DFT results

* AuAl$_{2}$ [Fm$\bar{3}$m], (100) cleavage, cubic fluorite, opposite faces terminated by Al and Au respectively, layer spacing 1.50 Å at the cleavage plane: r2SCAN rigid decohesion energy at an opening of 1.05 Å 1.630 J/m², rigid decohesion energy at an opening of 1.4 Å 2.216 J/m², rigid decohesion energy at an opening of 1.9 Å 2.809 J/m², rigid decohesion energy at an opening of 2.6 Å 3.208 J/m², rigid decohesion energy at an opening of 3.6 Å 3.396 J/m², unrelaxed cleavage energy at full separation 3.449 J/m²
* HfCl$_{4}$ adsorbate on Ge(111) with a complete Ge–H termination layer, molecularly adsorbed at 0.80 per nm²: r2SCAN+rVV10 (remark: not checked against measurements) electronic adsorption energy ΔE$_{ads}$, exothermic negative -0.42 eV
* wurtzite AlN, point defect Si$_{\mathrm{i}}$, 1E20 defects/cc, defect charge +4, free-carrier scattering off: r2SCAN + T-matrix and Boltzmann transport (remark: this method missed its lab check on dopants that give free carriers; the defect's scattering is probably a little low; rough, as an atom is too loosely held to be harmonic) mode-averaged phonon-defect scattering rate at ν = 2 THz 210 ns⁻¹, mode-averaged phonon-defect scattering rate at ν = 3 THz 11 ns⁻¹, mode-averaged phonon-defect scattering rate at ν = 4 THz 140 ns⁻¹, mode-averaged phonon-defect scattering rate at ν = 6 THz 160 ns⁻¹, mode-averaged phonon-defect scattering rate at ν = 8 THz 190 ns⁻¹, mode-averaged phonon-defect scattering rate at ν = 12 THz 290 ns⁻¹
* fcc Pt, point defect Mn$_{\mathrm{Pt}}$: PBEsol local moment of the impurity atom 3.6 μB, defect-induced change in total magnetic moment 4.3 μB
* TiN/Al$_{0.67}$Sc$_{0.33}$N/TiN stack in short circuit ((0001)-oriented wurtzite film, Ti-terminated (111) electrodes), 8 cation planes thick, ordered alloy with zigzag chains of the rarer cation, rock-salt TiN strained to fit the film, abrupt single-domain model, with 1/3 N removed for each outermost cation at its top interface, polarized toward the top interface: LDA on r2SCAN+rVV10 geometries (remark: not checked against measurements; the electrode is strained by up to 5.6%) E$_{z}$ in the film (+z along the out-of-plane polarization) -0.5 MV/cm
* gas-phase dissociation AlMe3(thf) → AlMe3 + THF, thf: tetrahydrofuran: r2SCAN-D4//ωB97X-D3(BJ) (remark: not checked against measurements) bond dissociation energy at 0 K 0.97 eV
* hydroxylated (0001) surface of α-Al$_{2}$O$_{3}$ with a bridging OH density of 15.3 nm⁻², Cl atom (in Cl2P; bonded to P; accepting an H bond from O; one of 2 alike) of reacted PCl3 (split into Cl2P (on O) and HCl (with H from the slab, with no bond to the surface)), surface concentration Γ = 0.73 nm⁻²: r2SCAN+rVV10 (remark: other products may be lower) d(Cl–P) 2.16 Å, length of the hydrogen bond accepted from oxygen, measured between H and the acceptor 2.31 Å, height above the topmost non-hydrogen atom of the adsorbate-free surface 2.7 Å
* dehydrogenation of N$_{2}$H$_{4}$* to NH$_{2}$NH* by adsorbed N,N'-dimethylacetamidinate to form the adsorbed amidine on Cu(111), HMe-amd: N,N'-dimethylacetamidine, Me-amd: N,N'-dimethylacetamidinate: rev-vdW-DF2 (remark: not checked against measurements) surface reaction energy ΔE, each adsorbate in its own cell 0.04 eV
* gas-phase AuS homolysis to Au and S: CCSD(T)//ωB97X-D3(BJ) (remark: not checked against measurements; includes a large, rough spin-orbit shift) bond dissociation energy at 0 K 2.66 eV
* SiH$_{2}$I$_{2}$ adsorbed on F-terminated Si(100)-(2×1) with one F per dimer atom, molecularly adsorbed at 0.85 per nm²: RPBE-D3//r2SCAN+rVV10 (remark: not checked against measurements; at best metastable, as a reacted form is lower in r2SCAN+rVV10) electronic adsorption energy ΔE$_{ads}$, exothermic negative -0.27 eV
* fcc Cu(111) / Zr-terminated CrB-type ZrSi(010) junction, stacking listed from the bottom, 15:6 coincidence supercell, up to 1.5% strain, close-packed rows aligned: r2SCAN (remark: an idealized interface) lower copper net Bader charge per unit area -3.0 e/nm², areal net Bader charge of the upper ZrSi 3.0 e/nm²
* one excess Mg atom in hydrogenated a-SiCN at 39 at.% H, q = 0, mean over supercells: DD-PBE0 on r2SCAN geometries (remark: not checked against measurements; the glass is a bond-switching model; a lower path may be missing) migration barrier over 10 Å from the lowest-energy site 2.83 eV
* gas-phase dissociative electron attachment e⁻ + MoO2Cl(OEt) → MoOCl(OEt) + O⁻: CCSD(T)//ωB97X-D3(BJ) (remark: not checked against measurements; some of this molecule's thresholds have a large triples correction) thermodynamic threshold (T = 0 K) 5.04 eV
* loss of SiCl$_{3}$ from (SiCl$_{3}$)$_{2}$O to give SiCl$_{3}$O in the gas phase, parent molecule: hexachlorodisiloxane: PBE0-D3(BJ)//ωB97X-D3(BJ) (remark: not checked against measurements) bond dissociation energy at 0 K 5.64 eV
* (O$_{2}$)_i in a-InZnO (In:Zn = 1:3), at a site beside a void where it rests at charge 0 as a triplet O2 molecule, with O bonded to Zn at 2.36 Å, and O bonded to Zn at 2.31 Å: HSE06 (relaxed in HSE06) (remark: a learned potential made the glass; not checked against measurements, and a related check on crystals missed; one site in one model; includes a lasting rearrangement of the glass) (2-/0) charge transition level below the CBM 0.78 eV, (-/0) charge transition level below the CBM 0.99 eV
* wurtzite ZnO, point defect F$_{\mathrm{O}}$, Δμ$_{i}$ = 0 for all elements, relative to the elemental phases: rev-vdW-DF2 with HSE06 band edges (remark: not checked against measurements) defect formation energy with E$_{F}$ halfway between the VBM and CBM -1.29 eV, energetically most favorable charge state, Fermi level halfway between VBM and CBM 1 e
* *CNH → *CN + *H on t-WSi$_{2}$(112) (tetragonal phase, Si-terminated): RPBE//rev-vdW-DF2 (remark: the surface itself rearranges) forward barrier E$_{a}$,fwd, referenced to the adsorbed reactant 0.80 eV
* face-centered cubic Al: RPBE (remark: not checked against measurements) Drude plasma frequency squared, (ħω_p,D)² 153 eV²
* amorphous In-Ga-Zn oxide (In:Ga:Zn = 2:2:1), Ga atom (bonded to 4 O; 3.45 Å from the defect) at interstitial H (charge -1; as a hydroxyl; nearest metals Ga at 2.3 Å, Ga at 2.8 Å, In at 2.9 Å, Zn at 2.9 Å and In at 3.3 Å): r2SCAN (remark: such values missed their lab check; a learned potential made the glass; metals trap two of the electrons, and in HSE06 such forms are almost never as stable as charge +1; includes a lasting rearrangement of the glass; the sign means little, as η is near 1) ⁷¹Ga quadrupolar coupling constant C_Q -17.3 MHz, asymmetry parameter η of the electric field gradient tensor 0.94
* dissociation of gaseous GeCl$_{3}$(OCH$_{2}$CF$_{3}$)⁺ into isomerized GeCl$_{2}$(OCH$_{2}$CF$_{3}$)⁺ and atomic Cl: ωB97M-V//ωB97X-D3(BJ) (remark: not checked against measurements) dissociation energy at 0 K 1.06 eV
* the gas-phase reaction ZrCl3(OiPr) → ZrCl2(OiPr) + Cl: PBE0-D3(BJ) (remark: not checked against measurements) ΔH$_{diss}$(298 K) of the bond 484.1 kJ mol⁻¹, ΔS$_{rxn}$ at 298 K and 1 bar 139 J/(mol K)
* Ir [Fm-3m], (211) surface, 15.7 Å slab, relaxed in the 1×1 cell, cut between atomic planes 0.78 Å apart, for the Ir atom 1.37 Å below the outermost atom: r2SCAN vertical shift from the bulk lattice site (positive towards the vacuum) 0.05 Å, in-plane displacement from the bulk position 0.01 Å, QTAIM atomic charge -0.03 e, nearest-neighbour Ir-Ir distance 2.663 Å
* wurtzite Al0.75Sc0.25N with As on 8.33% of the anion sites, stress-free, one quasi-random Al36Sc12N44As4 cell: HSE06 (remark: this method missed its lab check) theoretical bandgap energy (counting any defect levels) 2.46 eV
* baddeleyite-type HfO$_{2}$, point defect P$_{\mathrm{O}}$, 3-fold Hf-coordinated O site, mean distance 2.08 Å, total magnetic moment 0 μB for q = +5 and 1 μB for q = +4, metastable configuration for q = +4: DD-r2SCAN (remark: it has rearranged away from the named sites; one charge is never the lowest (negative U); the host also self-traps holes; such barriers missed their lab check, and real ones can be far lower) classical thermal barrier for hole capture from the 1D configuration-coordinate model, starting charge state +4 0.16 eV, hole capture barrier from Marcus theory (initial charge state +4) 0.26 eV
* gas-phase reaction SiF2I2 → SiF2 + I2: RPBE//PBE0-D3(BJ) (remark: not checked against measurements) reaction enthalpy at 298 K 236.2 kJ mol⁻¹
* adsorbed-state dissociation Ni(CH$_{3}$N(CH$_{2}$)CH$_{2}$CH$_{2}$N(CH$_{3}$)CH$_{3}$)* → Ni* + CH$_{3}$N(CH$_{2}$)CH$_{2}$CH$_{2}$N(CH$_{3}$)CH$_{3}$* on NiAl(110) terminated by both Al and Ni: optB88-vdW//rev-vdW-DF2 (remark: this method puts whole depositions too far uphill) surface reaction energy ΔE, each adsorbate in its own cell 0.56 eV
* orthorhombic (Pca2_1) Hf$_{0.5}$Zr$_{0.5}$O$_{2}$(111) ferroelectric capacitor with Ru(0001) electrodes at zero bias, 6 cation planes thick, ordered alloy, hcp Ru strained to fit the film, abrupt single-domain model, polarization counted from cubic fluorite, with 1/2 O removed for each outermost cation at its top interface, polarized toward the top interface, at the interface that the polarization points away from: r2SCAN+rVV10 (remark: not checked against measurements) Hf(film)–Ru(electrode) contacts per unit interface area 15.5 per nm², min. contact length (film Hf to electrode Ru) 2.99 Å, average Hf(film)–Ru(electrode) contact distance 3.42 Å
* 2H-WS$_{2}$, point defect Pd$_{\mathrm{i}}$: DD-RSH-CAM (remark: a lower state may be missing; a further charge may be stable; this method missed its lab check) only stable charge state 0.00 e
* 4H-SiC [P63mc], Sb on C's site, 4H polytype, hexagonal (h) C site, neutral, 1 unpaired electron, 1e20 defects/cm³: PBEsol (partly with r2SCAN force constants) + T-matrix and Boltzmann transport (remark: the same calculation in r2SCAN missed its lab check; leaves out scattering by the defect's spin or reorientation; from a small supercell, whose images affect the defect strongly; sensitive to a small gap between the defect's levels) average defect scattering rate of 2 THz phonons from mass contrast alone 1.7 ns⁻¹, average defect scattering rate of 3 THz phonons from mass contrast alone 15 ns⁻¹, average defect scattering rate of 4 THz phonons from mass contrast alone 130 ns⁻¹, average defect scattering rate of 6 THz phonons from mass contrast alone 210 ns⁻¹, average defect scattering rate of 8 THz phonons from mass contrast alone 70 ns⁻¹, average defect scattering rate of 12 THz phonons from mass contrast alone 83 ns⁻¹
* the reaction Al(CH3)2Cl* + TiBr4* → Al(CH3)2BrCl* + TiBr3* on Al-terminated γ-TiAl(110): r2SCAN+rVV10//rev-vdW-DF2 (remark: the same calculation in rev-vdW-DF2 missed its lab check; the energy of spin polarization is rev-vdW-DF2's; the program warned about an electronic state; close to its periodic image, so may depend on the cell's size; only an estimate, as no saddle converged; the slab's lower magnetic state isn't used; further bonds break past the saddle) activation energy E$_{a}$ (reference: reactants adsorbed separately) 1.06 eV
* CH$_{3}$C(O)CHC(CH$_{2}$)O* → CH$_{2}$C(O)CHC(CH$_{2}$)O* + H* on Mo(111): r2SCAN+rVV10//rev-vdW-DF2 (remark: not checked against measurements) surface reaction energy ΔE, each adsorbate in its own cell -0.45 eV
* a-SiO$_{2}$ (4.1 OH/nm²), reaction [CHO2]* + MoCl5 → Cl* + [CHO2]MoCl4 at a full inhibitor layer of HCOOH (bound by HCOOH + OH* → CHO2* + H2O; 4.1 per nm²), slab cell with a surface area of 1.45 nm²: r2SCAN+rVV10 (remark: not checked against measurements; an unconfirmed saddle; one patch of a glass that a learned potential made; the slab has a lower form) E$_{TS}$ relative to the separated reactants 0.24 eV, E$_{TS}$ − E$_{IS}$, with the adsorbed state as initial state (IS) 1.20 eV